Calculations on ScTeI [Pmmn] with LDA yield a hole effective mass (harmonic mean over directions) of 0.303 m₀.